Simulation summary

With DFT (r2SCAN), we obtain for Ag$_2$ZnSnS$_3$Te [Cm, #8] (Cm-ordered, unlike-pair fraction 50%) a configurational energy relative to the ordered Cm structure containing 100% unlike pairs of 39.51 meV atom⁻¹.